Calculated properties

low-density non-crystalline InGaZnO4 (mass density 5.53 g/cm³), O atom (bonded to 1 In and 2 Ga at 1.84 to 2.32 Å), melt-quench model no. 2, without defects
functional: LAK on r2SCAN geometries
remark: such values missed their lab check; a learned potential made the glass
quadrupole coupling C_Q of ¹⁷O: 5.45 MHz